Calculated properties

1. PdAuSn4Sb4 (C222), +2.4% uniaxial strain along [010], other dimensions held: GGA-PBE (remark: doubtful) D(E) averaged from about 0.2 eV below to about 0.2 eV above E_F 0.524 states/eV per atom, strain energy 4.148 meV per atom
2. PtPdSi4 (R-3m), +4.5% shear strain between [1-100] and [0001]: GGA-PBEsol D(E) averaged from about 0.2 eV below to about 0.2 eV above E_F 0.432 states/eV per atom
3. palladium monosilicide (F-43m), at 12 GPa: r²SCAN D(E) averaged from about 0.2 eV below to about 0.2 eV above E_F 0.388 states/eV per atom, ⟨v_F⟩ 10.79 10⁵ m/s
4. NbTi (Pm-3m): BLYP D(E) averaged from about 0.2 eV below to about 0.2 eV above E_F 2.172 states/eV per atom, ⟨v_F⟩ 3.592 10⁵ m/s, elastic tensor component C11 148.6 GPa, elastic tensor component C12 118.3 GPa, elastic tensor component C44 -0.96 GPa
5. TaMo3 (P2/m): SCAN D(E) averaged from about 0.2 eV below to about 0.2 eV above E_F 0.408 states/eV per atom, ⟨v_F⟩ 7.634 10⁵ m/s
6. tantalum phosphide (P-6m2), on the lattice of MoP: DFT-LDA D(E) averaged from about 0.2 eV below to about 0.2 eV above E_F 0.160 states/eV per atom, ⟨v_F⟩ 4.529 10⁵ m/s
7. Ti2Ga (P6_3/mmc): GGA-PBE D(E) averaged from about 0.2 eV below to about 0.2 eV above E_F 1.107 states/eV per atom
8. VMoN2 (P-3m1), +3% uniaxial strain along [0001], other dimensions held: r²SCAN D(E) averaged from about 0.2 eV below to about 0.2 eV above E_F 0.502 states/eV per atom, ⟨v_F⟩ 4.813 10⁵ m/s, strain energy 20.37 meV per atom, σ (uniaxial, tension positive) 23.14 GPa
9. InGaAsSb (R3m), +3.6% biaxial strain in the (0001) plane, other dimensions held: PBE+D3(BJ) D(E) averaged from about 0.2 eV below to about 0.2 eV above E_F 0.113 states/eV per atom, strain energy 23.69 meV per atom, mean in-plane stress σ_∥ (positive = tensile) 3.401 GPa
10. C15 CaAl2 (Fd-3m), +3% biaxial strain in the (001) plane, other dimensions held: DFT-LDA D(E) averaged from about 0.2 eV below to about 0.2 eV above E_F 0.478 states/eV per atom, strain energy 16.90 meV per atom, mean in-plane stress σ_∥ (positive = tensile) 4.133 GPa
11. CuMnS2 (R-3m), on the lattice of CuMnSe2: LAK D(E) averaged from about 0.2 eV below to about 0.2 eV above E_F 0.365 states/eV per atom, ⟨v_F⟩ 4.933 10⁵ m/s, spin polarisation of the electronic states near the Fermi level 99.99 %, highest spin moment of any atom 4.292 Bohr magnetons
12. B2 PdIn: r²SCAN D(E) averaged from about 0.2 eV below to about 0.2 eV above E_F 0.315 states/eV per atom, ⟨v_F⟩ 11.04 10⁵ m/s, G_VRH 33.62 GPa, Young's modulus E in the Hill approximation 93.03 GPa, elastic tensor component C11 153.8 GPa, elastic tensor component C12 122.6 GPa
13. CdMnSb2 (P4/nmm): r²SCAN (remark: doubtful) D(E) averaged from about 0.2 eV below to about 0.2 eV above E_F 0.368 states/eV per atom
14. Mn2SbPb (P-6m2), +1% biaxial strain in the (0001) plane: GGA-PBEsol D(E) averaged from about 0.2 eV below to about 0.2 eV above E_F 0.523 states/eV per atom, ⟨v_F⟩ 5.019 10⁵ m/s, spin polarisation of the electronic states near the Fermi level -8.38 %, highest spin moment of any atom 3.520 Bohr magnetons
15. Fe2Co4InPb (R-3m): GGA-PBE (remark: doubtful) D(E) averaged from about 0.2 eV below to about 0.2 eV above E_F 0.310 states/eV per atom, spin polarisation of the electronic states near the Fermi level 23.18 %
16. Sn3Si2Ge5 (R3m): r²SCAN D(E) averaged from about 0.2 eV below to about 0.2 eV above E_F 0.041 states/eV per atom